Simulation summary

Calculations on LaGdI5Br in P1 with r2SCAN+rVV10 yield a mean atomic volume of 44.1 Å3/atom.